Calculated properties

| Compound | Case | Functional | Result |
|---|---|---|---|
| gaseous NbF5(C2H4) | name: (ethylene)pentafluoroniobium | ωB97M-V//ωB97X-D3(BJ) | C 2p component of the MO emptied upon vertical ionization 82 %; F 2p component of the MO emptied upon vertical ionization 12 %; fraction of the vertically ionized orbital outside the occupied free-atom shells 4 %; RMS radius of the orbital vacated by vertical ionization 1.6 Å |
| gaseous C2H2 | name: acetylene | ωB97M-V//ωB97X-D3(BJ) | C 2p component of the MO emptied upon vertical ionization 95 %; fraction of the vertically ionized orbital outside the occupied free-atom shells 5 %; RMS radius of the orbital vacated by vertical ionization 1.2 Å |
| gaseous GaMeF2 | name: difluoro(methyl)gallium | ωB97M-V//ωB97X-D3(BJ) | C 2p component of the MO emptied upon vertical ionization 50 %; F 2p component of the MO emptied upon vertical ionization 33 %; Ga 4s component of the MO emptied upon vertical ionization 6 %; RMS radius of the orbital vacated by vertical ionization 1.8 Å |
| gaseous TaF4(OSiMe3) | name: tetrafluoro(trimethylsiloxo)tantalum | ωB97M-V//ωB97X-D3(BJ) | C 2p component of the MO emptied upon vertical ionization 61 %; Si 3p component of the MO emptied upon vertical ionization 12 %; O 2p component of the MO emptied upon vertical ionization 11 %; H 1s component of the MO emptied upon vertical ionization 8 %; RMS radius of the orbital vacated by vertical ionization 1.9 Å |
| gaseous Zn(EtCp)2 | name: bis(ethylcyclopentadienyl)zinc | ωB97M-V//ωB97X-D3(BJ) | C 2p component of the MO emptied upon vertical ionization 96 %; RMS radius of the orbital vacated by vertical ionization 2.0 Å |
| gaseous SiH3CH2SiH2Me | name: 1,3-disilabutane | ωB97M-V//ωB97X-D3(BJ) | C 2p component of the MO emptied upon vertical ionization 46 %; Si 3p component of the MO emptied upon vertical ionization 27 %; H 1s component of the MO emptied upon vertical ionization 25 %; RMS radius of the orbital vacated by vertical ionization 2.0 Å |
| gaseous LiMe | name: methyllithium | ωB97M-V//ωB97X-D3(BJ) | C 2p component of the MO emptied upon vertical ionization 83 %; Li 2s component of the MO emptied upon vertical ionization 7 %; C 2s component of the MO emptied upon vertical ionization 5 %; RMS radius of the orbital vacated by vertical ionization 1.3 Å |
| gaseous Si(nBu)F3 | name: butyltrifluorosilane | ωB97M-V//ωB97X-D3(BJ) | C 2p component of the MO emptied upon vertical ionization 73 %; H 1s component of the MO emptied upon vertical ionization 11 %; F 2p component of the MO emptied upon vertical ionization 7 %; RMS radius of the orbital vacated by vertical ionization 2.1 Å |
| gaseous InMe2(OPh) | name: dimethyl(phenoxo)indium | ωB97M-V//ωB97X-D3(BJ) | C 2p component of the MO emptied upon vertical ionization 73 %; O 2p component of the MO emptied upon vertical ionization 23 %; RMS radius of the orbital vacated by vertical ionization 2.0 Å |
| gaseous In(iPr)3 | name: triisopropylindium | ωB97M-V//ωB97X-D3(BJ) | C 2p component of the MO emptied upon vertical ionization 65 %; H 1s component of the MO emptied upon vertical ionization 15 %; In 5p component of the MO emptied upon vertical ionization 13 %; RMS radius of the orbital vacated by vertical ionization 2.3 Å |
| gaseous NbEtCl4 | name: tetrachloro(ethyl)niobium | ωB97M-V//ωB97X-D3(BJ) | C 2p component of the MO emptied upon vertical ionization 45 %; Cl 3p component of the MO emptied upon vertical ionization 22 %; Nb 4d component of the MO emptied upon vertical ionization 20 %; H 1s component of the MO emptied upon vertical ionization 9 %; RMS radius of the orbital vacated by vertical ionization 2.0 Å |
| gaseous AlMe2(hfac) | name: (hexafluoroacetylacetonato)dimethylaluminium | ωB97M-V//ωB97X-D3(BJ) | C 2p component of the MO emptied upon vertical ionization 72 %; O 2p component of the MO emptied upon vertical ionization 13 %; Al 3p component of the MO emptied upon vertical ionization 4 %; C 2s component of the MO emptied upon vertical ionization 4 %; RMS radius of the orbital vacated by vertical ionization 2.2 Å |
| gaseous InMe2F | name: fluorodimethylindium | ωB97M-V//ωB97X-D3(BJ) | C 2p component of the MO emptied upon vertical ionization 74 %; F 2p component of the MO emptied upon vertical ionization 8 %; In 5p component of the MO emptied upon vertical ionization 7 %; H 1s component of the MO emptied upon vertical ionization 4 %; RMS radius of the orbital vacated by vertical ionization 2.1 Å |
| gaseous TiCl3(acac) | name: (acetylacetonato)trichlorotitanium | ωB97M-V//ωB97X-D3(BJ) | C 2p component of the MO emptied upon vertical ionization 58 %; O 2p component of the MO emptied upon vertical ionization 29 %; Cl 3p component of the MO emptied upon vertical ionization 6 %; RMS radius of the orbital vacated by vertical ionization 1.9 Å |
| gaseous Zn(allyl)Me | name: (allyl)(methyl)zinc | ωB97M-V//ωB97X-D3(BJ) | C 2p component of the MO emptied upon vertical ionization 90 %; RMS radius of the orbital vacated by vertical ionization 2.1 Å |
| gaseous GeHMe3 | name: trimethylgermane | ωB97M-V//ωB97X-D3(BJ) | C 2p component of the MO emptied upon vertical ionization 66 %; Ge 4p component of the MO emptied upon vertical ionization 19 %; H 1s component of the MO emptied upon vertical ionization 10 %; RMS radius of the orbital vacated by vertical ionization 1.9 Å |